Calculated properties

With r²SCAN ΔSCF on r²SCAN+rVV10 geometries, we obtain for a surface Rh atom (bonded to 9 Rh, and to Cl of the adsorbate; level with the adsorbate-free surface's top heavy atom; one of 5 alike) beside reacted SiCl4 (split into Cl3Si (on Rh) and Cl (on Rh)) on bare Rh(111) (coverage 1.01 per nm²) (remark: its lab check passed, but had no case like this; other products may be lower) a Rh 3d5/2 binding energy (referenced to the Fermi level, calibrated to one measured line) of 306.87 eV, a ΔBE(Rh 3d5/2) vs. the substrate peak of -0.35 eV, a Rh 3d5/2 CLS in the initial-state approximation, relative to the substrate peak of -0.41 eV and a final-state contribution to the Rh 3d5/2 core-level shift relative to the substrate peak of 0.06 eV.